According to SCAN, B2 VRu (space group Pm3̄m) (at a pressure of 16 GPa) has a density of states N(E) averaged over approximately EF ± 0.2 eV of 1.380 states/eV per atom and an average vF of 3.605 10⁵ m/s.
According to TM, PtNiGeSi (space group P4mm) has a density of states N(E) averaged over approximately EF ± 0.2 eV of 0.254 states/eV per atom and an average vF of 5.999 10⁵ m/s.